DFT-PBEsol run on GeNi4Zn3 (100) surface in I4/mmm, 3.8 Å film finished: WF = 4.6 eV
DFT-PBEsol run on BeSnSb2, (110) film, about 11 Å thick (on the ordered crystal's own axes), with As for the outermost Sb finished: WF = 4.7 eV
TASK run on HfTe4Ti in P2/m, free-standing 2D crystal, 2 layers finished: WF = 4.7 eV
DFT-r2SCAN run on Ni3Sr2 (100) surface in Immm, 8.4 Å film finished: WF = 2.7 eV
DFT-r2SCAN run on SrCuO2, (100) film, about 9 Å thick, with Ni for the outermost Cu (remark: doubtful: the cells may be in different spin or electronic states, so their differences needn't come from the stated change) finished: WF = 2.9 eV
MVS run on GaNiV4 (100) surface in Cmmm, 9.8 Å film finished: WF = 4.7 eV
DFT-PBEsol run on Co2Se3, (0001) film, about 10 Å thick, with Fe for the outermost Co (remark: doubtful: the cells may differ in a second way, such as a distortion that only some of them made, so their differences needn't come from the stated change) finished: WF = 5.1 eV
DFT-PBEsol run on AgPt2, film with its surfaces parallel to the (11-20) planes, about 12 Å thick ({110} on the underlying cubic axes), with Cu for the outermost Ag finished: WF = 5.1 eV
DFT-PBEsol run on AgAl6NiPt2 (11-20) surface in P3m1, 6.3 Å film finished: WF = 4.7 eV
DFT-r2SCAN run on V2GaC in P63/mmc, (10-10) surface, 5.0 Å film finished: WF = 4.5 eV
DFT-r2SCAN run on UPTe in I4/mmm, (100) surface, 4.0 Å film finished: WF = 4.7 eV
HISS run on Ga4PdPtSc2, film with its surfaces parallel to the (010) planes, about 8 Å thick (on the ordered crystal's own axes) (remark: doubtful: this k-mesh is coarse for a metal) finished: WF = 4.4 eV